Calculated properties

Zr3NiIr2Zn3 (space group P-62m, no. 189) by DFT (r2SCAN) → plasma frequency 3.93 eV, rms Fermi velocity 3.90 ×10⁵ m/s, resistivity times mean free path 13.6 ×10⁻¹⁶ Ω m², lowest plasma frequency 3.03 eV, highest plasma frequency 5.29 eV, resistivity times mean free path along best axis 8.51 ×10⁻¹⁶ Ω m²
AuSb (space group Fm-3m, no. 225) by DFT (r2SCAN) → plasma frequency 9.98 eV, rms Fermi velocity 13.8 ×10⁵ m/s, resistivity times mean free path 7.01 ×10⁻¹⁶ Ω m²
ErNi4As2 (space group P4_2/mnm, no. 136) by DFT (r2SCAN) → plasma frequency 2.90 eV, rms Fermi velocity 2.63 ×10⁵ m/s, resistivity times mean free path 17.2 ×10⁻¹⁶ Ω m², lowest plasma frequency 2.45 eV, highest plasma frequency 3.64 eV, resistivity times mean free path along best axis 11.5 ×10⁻¹⁶ Ω m²
BaLa (space group P4/nmm) by DFT (r2SCAN) → plasma frequency 2.63 eV, rms Fermi velocity 3.29 ×10⁵ m/s, resistivity times mean free path 25.1 ×10⁻¹⁶ Ω m², lowest plasma frequency 2.15 eV, highest plasma frequency 2.84 eV, resistivity times mean free path along best axis 21.8 ×10⁻¹⁶ Ω m²
PrZn5 (space group P6/mmm) by DFT (r2SCAN) → plasma frequency 4.29 eV, rms Fermi velocity 6.05 ×10⁵ m/s, resistivity times mean free path 17.4 ×10⁻¹⁶ Ω m², lowest plasma frequency 3.99 eV, highest plasma frequency 4.83 eV, resistivity times mean free path along best axis 14.5 ×10⁻¹⁶ Ω m²
Ba2MgAu3As4 (space group P-4m2, no. 115) by DFT (r2SCAN) → plasma frequency 3.74 eV, rms Fermi velocity 8.18 ×10⁵ m/s, resistivity times mean free path 30.3 ×10⁻¹⁶ Ω m², lowest plasma frequency 0.95 eV, highest plasma frequency 4.54 eV, resistivity times mean free path along best axis 20.8 ×10⁻¹⁶ Ω m²
Ba5In2 (space group Ibam, no. 72) by DFT (r2SCAN) → plasma frequency 0.61 eV, rms Fermi velocity 1.66 ×10⁵ m/s, resistivity times mean free path 246 ×10⁻¹⁶ Ω m², lowest plasma frequency 0.54 eV, highest plasma frequency 0.69 eV, resistivity times mean free path along best axis 208 ×10⁻¹⁶ Ω m²
Ti10Ga6N (space group P-31m, no. 162) by DFT (r2SCAN) → plasma frequency 2.21 eV, rms Fermi velocity 2.24 ×10⁵ m/s, resistivity times mean free path 24.0 ×10⁻¹⁶ Ω m², lowest plasma frequency 2.03 eV, highest plasma frequency 2.52 eV, resistivity times mean free path along best axis 20.4 ×10⁻¹⁶ Ω m²
Zr2CuGa2 (space group P4/mbm, no. 127) by DFT (r2SCAN) → plasma frequency 2.68 eV, rms Fermi velocity 3.64 ×10⁵ m/s, resistivity times mean free path 25.8 ×10⁻¹⁶ Ω m², lowest plasma frequency 2.24 eV, highest plasma frequency 3.41 eV, resistivity times mean free path along best axis 15.7 ×10⁻¹⁶ Ω m²
La3Ag2In (space group P4/mmm, no. 123) by DFT (r2SCAN) → plasma frequency 3.54 eV, rms Fermi velocity 4.11 ×10⁵ m/s, resistivity times mean free path 18.3 ×10⁻¹⁶ Ω m², lowest plasma frequency 3.44 eV, highest plasma frequency 3.59 eV, resistivity times mean free path along best axis 17.9 ×10⁻¹⁶ Ω m²
Sc3Ru2Ge3 (space group Cmcm, no. 63) by DFT (r2SCAN) → plasma frequency 2.18 eV, rms Fermi velocity 2.94 ×10⁵ m/s, resistivity times mean free path 32.2 ×10⁻¹⁶ Ω m², lowest plasma frequency 1.53 eV, highest plasma frequency 2.85 eV, resistivity times mean free path along best axis 20.0 ×10⁻¹⁶ Ω m²
HfZr4C5 (space group I4/mmm) by DFT (r2SCAN) → plasma frequency 3.06 eV, rms Fermi velocity 6.05 ×10⁵ m/s, resistivity times mean free path 34.3 ×10⁻¹⁶ Ω m², lowest plasma frequency 3.02 eV, highest plasma frequency 3.14 eV, resistivity times mean free path along best axis 31.2 ×10⁻¹⁶ Ω m²